DFT results

Q: What does WC give for the (100) surface plane of LaSc<sub>2</sub>Rh<sub>9</sub> (No. 12) (film 8.4 angstroms in thickness) (remark: doubtful: it includes the strain energy of another functional's geometry)?
A: The γ<sub>surf</sub> is 2.12 J/m2.

Q: What does HSE06 give for a (100) film of Pd7In (about 8 Å thick)?
A: The E<sub>vac</sub> − E<sub>F</sub> is 4.95 eV.